formula & case & method & remark & Bader charge of P (average) [e] & Bader charge of Hf (average) [e] & Bader charge of Zr (average) [e] & Bader charge of O (average) [e] \\
\hline
P42/nmc Hf0.5Zr0.5O2 containing 12.5 cation% P and compensating cation vacancies on 3.12% of the cation sites & stress-free, one quasi-random Zr14Hf13P4O64 cell & r2SCAN+rVV10 & the tetragonal cell is distorted, and is tetragonal only on average & 3.87 & 2.73 & 2.69 & -1.39 \\